At the r2SCAN+rVV10 level, a neutral Cl vacancy (next to 1 Mg and 2 Mn) in a sheet of magnesium manganese chloride Mg2MnCl6 (27-atom cell) shows a calculated widest gap near the Fermi level of 1.637 eV and a calculated gap between filled and empty levels of 1.467 eV.
According to SCAN+rVV10, a neutral Sn vacancy (site 1 of 2) in a sheet of magnesium tin oxide MgSn3O4 (32-atom cell) has a calculated widest gap near the Fermi level of 1.595 eV and a calculated gap between filled and empty levels of 0.609 eV.
At the DSH level, InAlN2 [Cm] shows a calculated widest gap near the Fermi level of 2.896 eV and a calculated gap between filled and empty levels of 2.896 eV. In experiments on Al0.5In0.5N (alloy, wurtzite, P63mc), the optical gap is 2.56 eV (film, sputtered on sapphire, degenerate n-type 10^20-10^21 cm-3, Burstein-Moss shifted).
According to DSH, a neutral B vacancy (3-fold site) in K3B6O10Cl [R3m] (60-atom cell) (remark: doubtful) has a calculated widest gap near the Fermi level of 7.056 eV.
At the SCAN level, Be2Zn4SSe5 [P3m1] shows a calculated widest gap near the Fermi level of 2.230 eV and a calculated gap between filled and empty levels of 2.230 eV.
At the r2SCAN+D4 level, a Hg atom occupying a Ga lattice site (site 2 of 2) in Ga6N3P2As [C222] (8.33% Hg) (remark: doubtful: the cells may be in different spin or electronic states, so their differences needn't come from the stated change) shows a calculated widest gap near the Fermi level of 0.406 eV.
At the DSH level, a S atom occupying an O lattice site (next to 4 Ba and 2 Sr) in barium strontium oxide Ba3SrO4 [Cmmm] (25% S) shows a calculated widest gap near the Fermi level of 4.526 eV and a calculated gap between filled and empty levels of 4.526 eV.
According to hybrid DFT (HSE06), the cesium lead telluride Cs2PbTe2 [C2/c] has a calculated widest gap near the Fermi level of 2.175 eV and a calculated gap between filled and empty levels of 2.175 eV.